First-principles data

Task: estimate the ωB97M-V//ωB97X-D3(BJ) result for dissociative electron attachment to gas-phase Bi(OH) giving OH⁻ and Bi (remark: not checked against measurements).
Answer: thermodynamic threshold energy at 0 K 1.06 eV

Q: What does B2GP-PLYP-D3(BJ)//ωB97X-D3(BJ) give for the gas-phase ion-pair formation e⁻ + TMCTS → C3H13O4Si4⁺ (SMILES C[SiH]1O[SiH]O[SiH](C)O[SiH](C)O1) (rearranged) + CH3⁻ + e⁻ (parent molecule: 2,4,6,8-tetramethylcyclotetrasiloxane) (remark: not checked against measurements)?
A: The thermodynamic threshold energy at 0 K is 9.54 eV.

Q: What does ωB97M-V//ωB97X-D3(BJ) give for the reaction SiOCl2(g) + e⁻ → SiOCl⁻(g) + Cl(g) (remark: not checked against measurements)?
A: The thermodynamic threshold energy at 0 K is 1.12 eV.

Task: estimate the B2GP-PLYP-D3(BJ)//ωB97X-D3(BJ) result for the gas-phase dissociative ionization e⁻ + GeH(OMe)2 → GeH(OMe) + OCH3⁺ (rearranged) + 2 e⁻ (remark: not checked against measurements).
Answer: thermodynamic threshold energy at 0 K 9.37 eV

Q: What does PBE0-D3(BJ)//ωB97X-D3(BJ) give for the gas-phase dissociative ionization e⁻ + C6HF5 → C6HF4⁺ (SMILES Fc1[c]cc(F)c(F)c1F) + F + 2 e⁻ (parent molecule: pentafluorobenzene)?
A: The thermodynamic threshold energy at 0 K is 14.61 eV.

Task: estimate the ωB97M-V//ωB97X-D3(BJ) result for the gas-phase ion-pair dissociation e⁻ + CF2ClI → CF2I⁺ + Cl⁻ + e⁻ (remark: not checked against measurements).
Answer: thermodynamic threshold energy at 0 K 7.86 eV

Task: estimate the PBE0-D3(BJ)//ωB97X-D3(BJ) result for the gas-phase dissociative electron attachment e⁻ + Rh(EtCp)(CO) → Rh(CO)⁻ + EtCp (remark: not checked against measurements; a ground state's spin is unsure).
Answer: thermodynamic threshold energy at 0 K 1.76 eV

Task: estimate the PBE0-D3(BJ)//ωB97X-D3(BJ) result for dissociative ionization of gaseous As(SH) by electron impact yielding As⁺ + SH + 2 e⁻ (remark: not checked against measurements; an atom's spin-orbit lowering may be too small).
Answer: thermodynamic threshold energy at 0 K 12.41 eV